Computed values

crystal	space group	case	theory	remark	result
the gas-phase dissociative ionization e⁻ + VO(OH) → VO⁺ + OH + 2 e⁻	-	-	ωB97M-V//ωB97X-D3(BJ)	not checked against measurements	thermochemical threshold energy at 0 K 11.76 eV
the gas-phase reaction Ga(vinyl)3 → GaH(vinyl)2 + C2H2	-	-	transition-state theory on PBE0-D3(BJ)	not checked against measurements	log10 of the high-pressure rate constant in s⁻¹ (200 °C) -10.9; log10 of the high-pressure rate constant in s⁻¹ (300 °C) -6.5; log10 of the high-pressure rate constant in s⁻¹ (400 °C) -3.4
gaseous HOCH2CH2OH	-	name: ethylene glycol	binary-encounter-Bethe (BEB) theory on Hartree-Fock orbitals with an ωB97M-V threshold	-	peak total electron-impact ionization cross section 8.48 Å²
single vacancy at the (111) surface of face-centered cubic iridium	-	in a larger supercell of 150 lattice sites, no surface reconstruction	r²SCAN	not checked against measurements	formation energy (against the bulk) 1.82 eV
GaN(0001) with OH on three of every four top Ga atoms and H2O on the fourth, with adsorbed TiCl4	-	molecular adsorption, coverage 0.95 nm⁻²	ωB97M-V//r²SCAN+rVV10	not checked against measurements; partly dissociated, with a bond stretched by over 18%; the slab has an unscreened polarization field; the surface is metastable, as it has a lower form; a bond of the surface opens	adsorption energy (negative if bound) -1.51 eV
gas-phase reaction HMe-amd → CH3NCCH2 + CH3NH2	-	HMe-amd: N,N'-dimethylacetamidine	r²SCAN+rVV10//PBE0-D3(BJ)	not checked against measurements	reaction enthalpy at 298 K 153.1 kJ/mol
RuAl	Pm-3m	Co_Ru center	RPBE + defect scattering theory	not checked against measurements; may not be converged with the cell's size; it's magnetic in only some functionals	residual resistivity in the dilute limit 0.627 μΩ cm per at.%
amorphous In-Ga-Zn oxide (In:Ga:Zn = 1:4:1)	-	Ga atom (bonded to 5 O at 1.83 to 2.02 Å), defect-free, quenched sample 1	LAK on r²SCAN geometries	such values missed their lab check; a learned potential made the glass	quadrupole coupling C_Q of ⁷¹Ga -18.8 MHz
Rh atom dissolved interstitially in amorphous HfO2	-	charge 0 e, most stable site in each amorphous cell, cell-averaged	r²SCAN	a learned potential made the glass	Bader charge of Rh 0.17 e; net spin moment 1 μB
the gas-phase oxidative addition Ir(MeCp) + NH3 → IrH(MeCp)(NH2)	-	-	ωB97M-V//ωB97X-D3(BJ)	this method missed its lab check on activation energies; strong spin-orbit coupling is left out	activation enthalpy at 298 K (from separated reactants, singlet path) -69.9 kJ/mol
clean m-HfO2(-111)	-	C atom (bonded to 3 H and C; one of 2 alike) of intact adsorbed ZnEt2, θ = 0.76 nm⁻²	PBEsol ΔSCF on r²SCAN+rVV10 geometries	not checked against measurements	core-level C 1s binding-energy shift (relative to C bonded to 3 H and C in gaseous ZnEt2) -0.64 eV
adsorbate-free Pt(111)	-	one impact of a neutral 14.3 eV Xe atom, 45° off normal, 0 K slab, initial line of flight 1.61 and 0.84 Å from two Pt atoms of the top layer, depth z positive into the slab from the outermost host atom	r²SCAN molecular dynamics	one trajectory, not a mean	depth of the projectile (at 1.3 fs) -4.33 Å; depth of the projectile (at 16.5 fs) -3.84 Å; depth of the projectile (at 30.6 fs) -3.37 Å; depth of the projectile (at 44.8 fs) -2.91 Å; depth of the projectile (at 59 fs) -2.46 Å; depth of the projectile (at 74 fs) -2.04 Å